Computed values

1. Pca2₁ ZrO₂ with Y on 3.12% and V on 3.12% of the cation sites, zero stress, single Zr₃₀YVO₆₄ SQS, homogeneous polarization switching via Pbcm, O ions crossing the cation planes: DFT-r2SCAN (remark: the same calculation in r2SCAN+rVV10 missed its lab check; real films switch at far lower fields) Ec (intrinsic, max. path slope, forward) 13.2 MV/cm, intrinsic coercive field for backward switching, from the steepest slope of the energy path 12.6 MV/cm
2. polar orthorhombic (space group No. 29) Hf₀.₅Zr₀.₅O₂ with Si on 3.12% of cation sites and uncompensated V_O on 3.12% of the O sublattice, no applied stress, one quasirandom Zr₁₆Hf₁₅SiO₆₂ supercell, single-domain homogeneous reversal by way of the T phase (P4_2/nmc): DFT-PBEsol (remark: the same calculation in r2SCAN+rVV10 missed its lab check; real films switch at far lower fields) Ec (intrinsic, max. path slope, forward) 8.2 MV/cm, intrinsic coercive field for backward switching, from the steepest slope of the energy path 5.7 MV/cm
3. (Ca, Ti)-codoped w-Al₀.₆₇Sc₀.₃₃N with Ca on 8.33% and Ti on 8.33% of cation sites, zero stress, single Al₂₄Sc₁₆Ti₄Ca₄N₄₈ SQS, homogeneous polarization switching via the nonpolar h-BN-like phase: r²SCAN+rVV10 (remark: this method missed its lab check; real films switch at far lower fields) Ec (intrinsic, max. path slope, forward) 8.4 MV/cm, intrinsic coercive field for backward switching, from the steepest slope of the energy path 6.5 MV/cm
4. (Zn, Ti)-codoped w-AlN with Zn on 16.7% and Ti on 16.7% of cation sites, (0001) film, -1% biaxial strain, Al₃₂Zn₈Ti₈N₄₈ SQS cell, homogeneous polarization switching via the h-BN-like structure: DFT-r2SCAN (remark: the same calculation in r2SCAN+rVV10 missed its lab check; real films switch at far lower fields) Ec (intrinsic, max. path slope, forward) 33.1 MV/cm, intrinsic coercive field for backward switching, from the steepest slope of the energy path 32.3 MV/cm
5. ZrO₂ (Pca2₁), (101)-oriented film under -2% epitaxial (biaxial) strain, coherent switching in which polar and spacer layers interchange: DFT-PBEsol (remark: the same calculation in r2SCAN+rVV10 missed its lab check; real films switch at far lower fields) Ec (intrinsic, max. path slope, forward) 8.5 MV/cm, intrinsic coercive field for backward switching, from the steepest slope of the energy path 8.5 MV/cm
6. (Zn, Zr)-codoped w-Al₀.₇₅Sc₀.₂₅N with Zn on 2.08% and Zr on 2.08% of cation sites, zero stress, single Al₃₄Sc₁₂ZrZnN₄₈ SQS, homogeneous polarization switching via the nonpolar h-BN-like phase: DFT-r2SCAN (remark: the same calculation in r2SCAN+rVV10 missed its lab check; real films switch at far lower fields) Ec (intrinsic, max. path slope, forward) 17.9 MV/cm, intrinsic coercive field for backward switching, from the steepest slope of the energy path 16.9 MV/cm
7. V,N-codoped polar orthorhombic ZrO₂ (Pca2₁) with V on 3.12% of cation sites and N on 1.56% of anion sites, no applied stress, one quasirandom Zr₃₁VO₆₃N supercell, single-domain homogeneous reversal by way of the T phase (P4_2/nmc): DFT-r2SCAN (remark: the same calculation in r2SCAN+rVV10 missed its lab check; real films switch at far lower fields) Ec (intrinsic, max. path slope, forward) 8.7 MV/cm, intrinsic coercive field for backward switching, from the steepest slope of the energy path 10.4 MV/cm
8. polar orthorhombic (Pca21) HfO2 with La on 6.25% of the cation sites and compensating vacancies on 1.56% of the O sites, (111) film at -2% biaxial strain, one quasi-random Hf30La2O63 cell, uniform polarization reversal with oxygen crossing the cation planes, through Pbcm: DFT-r2SCAN (remark: the same calculation in r2SCAN+rVV10 missed its lab check; real films switch at far lower fields) Ec (intrinsic, max. path slope, forward) 16.5 MV/cm, intrinsic coercive field for backward switching, from the steepest slope of the energy path 17.1 MV/cm
9. wurtzite Al₀.₇₅Sc₀.₂₅N with oxygen substituted on 6.25% of anion sites and a compensating cation-vacancy concentration of 2.08% of cation sites, (0001) film, -3% biaxial strain, Al₃₅Sc₁₂N₄₅O₃ SQS cell, homogeneous polarization switching via the h-BN-like structure: DFT (LDA) (remark: the same calculation in r2SCAN+rVV10 missed its lab check; real films switch at far lower fields) Ec (intrinsic, max. path slope, forward) 38.5 MV/cm, intrinsic coercive field for backward switching, from the steepest slope of the energy path 38.4 MV/cm
10. polar orthorhombic (Pca21) Hf0.5Zr0.5O2 with uncompensated vacancies on 3.12% of the O sites, (111) film at 0% biaxial strain, one quasi-random Hf16Zr16O62 cell, uniform polarization reversal through the tetragonal structure: DFT-PBEsol (remark: the same calculation in r2SCAN+rVV10 missed its lab check; real films switch at far lower fields) Ec (intrinsic, max. path slope, forward) 15.2 MV/cm, intrinsic coercive field for backward switching, from the steepest slope of the energy path 15.1 MV/cm
11. (Li, Nb)-codoped w-GaN with Li on 4.17% and Nb on 4.17% of cation sites, zero stress, single Ga₄₄Li₂Nb₂N₄₈ SQS, homogeneous polarization switching via the nonpolar h-BN-like phase: r²SCAN+rVV10 (remark: this method missed its lab check; real films switch at far lower fields) Ec (intrinsic, max. path slope, forward) 33.1 MV/cm, intrinsic coercive field for backward switching, from the steepest slope of the energy path 31.3 MV/cm
12. polar orthorhombic ZrO₂ (S.G. 29, Pca21), 1.56% O site vacancies, uncompensated, (001) thin film, ε_biaxial = -2%, Zr₃₂O₆₃ supercell, coherent switching by interchange of the polar and spacer layers: DFT-PBEsol (remark: the same calculation in r2SCAN+rVV10 missed its lab check; real films switch at far lower fields) Ec (intrinsic, max. path slope, forward) 10.4 MV/cm, intrinsic coercive field for backward switching, from the steepest slope of the energy path 9.1 MV/cm
13. Al,H-codoped polar orthorhombic ZrO₂ (Pca2₁) with Al on 6.25% of cation sites and H on 3.12% of anion sites, zero stress, single Zr₃₀Al₂O₆₂H₂ SQS, homogeneous polarization switching via Pbcm, O ions crossing the cation planes: r²SCAN+rVV10 (remark: this method missed its lab check; real films switch at far lower fields) Ec (intrinsic, max. path slope, forward) 13.8 MV/cm, intrinsic coercive field for backward switching, from the steepest slope of the energy path 14.0 MV/cm
14. Pca2₁ ZrO₂ with Mg on 6.25% and Nb on 12.5% of the cation sites, no applied stress, one quasirandom Zr₂₆Nb₄Mg₂O₆₄ supercell, single-domain homogeneous reversal by way of the T phase (P4_2/nmc): DFT-r2SCAN (remark: the same calculation in r2SCAN+rVV10 missed its lab check; real films switch at far lower fields) Ec (intrinsic, max. path slope, forward) 6.2 MV/cm, intrinsic coercive field for backward switching, from the steepest slope of the energy path 8.9 MV/cm
15. (Be, Ge)-codoped w-GaN with Be on 4.17% and Ge on 4.17% of cation sites, zero stress, single Ga₄₄Be₂Ge₂N₄₈ SQS, homogeneous polarization switching via the nonpolar h-BN-like phase: DFT (LDA) (remark: the same calculation in r2SCAN+rVV10 missed its lab check; real films switch at far lower fields) Ec (intrinsic, max. path slope, forward) 38.6 MV/cm, intrinsic coercive field for backward switching, from the steepest slope of the energy path 38.5 MV/cm
16. HfO₂ (polar orthorhombic, Pca2_1) co-doped with La on 3.12% and Y on 3.12% of cation sites, with charge-compensating vacancies on 1.56% of the O sublattice, zero stress, single Hf₃₀LaYO₆₃ SQS cell, homogeneous polarization switching with polar and spacer layers interchanged: DFT (LDA) (remark: the same calculation in r2SCAN+rVV10 missed its lab check; another path to the same state is lower; real films switch at far lower fields) Ec (intrinsic, max. path slope, forward) 21.5 MV/cm, intrinsic coercive field for backward switching, from the steepest slope of the energy path 16.7 MV/cm
17. (Ga, Lu)-codoped w-AlN with Ga on 8.33% and Lu on 8.33% of cation sites, zero stress, single Al₄₀Ga₄Lu₄N₄₈ SQS, homogeneous polarization switching via the nonpolar h-BN-like phase: DFT-r2SCAN (remark: the same calculation in r2SCAN+rVV10 missed its lab check; real films switch at far lower fields) Ec (intrinsic, max. path slope, forward) 31.8 MV/cm, intrinsic coercive field for backward switching, from the steepest slope of the energy path 31.3 MV/cm
18. polar orthorhombic (Pca21) HfO2 with Sn on 6.25% of the cation sites, (111) film at +2% biaxial strain, one quasi-random Hf30Sn2O64 cell, uniform polarization reversal with oxygen crossing the cation planes, through Pbcm: DFT-r2SCAN (remark: the same calculation in r2SCAN+rVV10 missed its lab check; real films switch at far lower fields) Ec (intrinsic, max. path slope, forward) 17.9 MV/cm, intrinsic coercive field for backward switching, from the steepest slope of the energy path 18.4 MV/cm
19. calcium-doped HfO₂ in the polar Pca2_1 phase, Ca on 6.25% of cation sites with compensating V_O on 3.12% of O sites, uniform switching through the tetragonal structure, (001) film, ε_biax = 0%, one quasirandom Hf₃₀Ca₂O₆₂ cell: DFT-r2SCAN (remark: the same calculation in r2SCAN+rVV10 missed its lab check; the tetragonal structure is distorted; real films switch at far lower fields) Ec (intrinsic, max. path slope, forward) 16.1 MV/cm, intrinsic coercive field for backward switching, from the steepest slope of the energy path 9.8 MV/cm
20. scandium-doped HfO₂ in the polar Pca2_1 phase, Sc on 6.25% of cation sites with compensating V_O on 1.56% of O sites, film orientation (001), biaxial strain +3%, one Hf₃₀Sc₂O₆₃ SQS, switching path: uniform, via Pbcm, oxygen through the cation planes: DFT (LDA) (remark: the same calculation in r2SCAN+rVV10 missed its lab check; real films switch at far lower fields) Ec (intrinsic, max. path slope, forward) 16.8 MV/cm, intrinsic coercive field for backward switching, from the steepest slope of the energy path 16.5 MV/cm
21. wurtzite Zn₀.₆₇Mg₀.₃₃O doped with 4.17% Sr on the cation sites, zero stress, single Zn₃₀Mg₁₆Sr₂O₄₈ SQS, homogeneous polarization switching via the nonpolar h-BN-like phase: DFT-PBEsol (remark: the same calculation in r2SCAN+rVV10 missed its lab check; real films switch at far lower fields) Ec (intrinsic, max. path slope, forward) 12.0 MV/cm, intrinsic coercive field for backward switching, from the steepest slope of the energy path 12.7 MV/cm
22. (Ca, Ti)-codoped w-AlN with Ca on 16.7% and Ti on 16.7% of cation sites, (0001) film, -2% biaxial strain, Al₃₂Ca₈Ti₈N₄₈ SQS cell, homogeneous polarization switching via the h-BN-like structure: DFT (LDA) (remark: the same calculation in r2SCAN+rVV10 missed its lab check; real films switch at far lower fields) Ec (intrinsic, max. path slope, forward) 39.7 MV/cm, intrinsic coercive field for backward switching, from the steepest slope of the energy path 38.0 MV/cm
23. Hf₀.₅Zr₀.₅O₂ (polar orthorhombic, Pca2_1) co-doped with Al on 6.25% and Ti on 3.12% of cation sites, with charge-compensating vacancies on 1.56% of the O sublattice, no applied stress, one quasirandom Zr₁₅Hf₁₄Al₂TiO₆₃ supercell, single-domain homogeneous reversal by way of the T phase (P4_2/nmc): DFT-PBEsol (remark: the same calculation in r2SCAN+rVV10 missed its lab check; the tetragonal structure is distorted; real films switch at far lower fields) Ec (intrinsic, max. path slope, forward) 10.0 MV/cm, intrinsic coercive field for backward switching, from the steepest slope of the energy path 7.5 MV/cm
24. Pca2₁ Hf₀.₅Zr₀.₅O₂ with Zn on 6.25% and W on 6.25% of the cation sites, zero stress, single Hf₁₄Zr₁₄Zn₂W₂O₆₄ SQS, homogeneous polarization switching via Pbcm, O ions crossing the cation planes: DFT-PBEsol (remark: the same calculation in r2SCAN+rVV10 missed its lab check; real films switch at far lower fields) Ec (intrinsic, max. path slope, forward) 15.7 MV/cm, intrinsic coercive field for backward switching, from the steepest slope of the energy path 14.6 MV/cm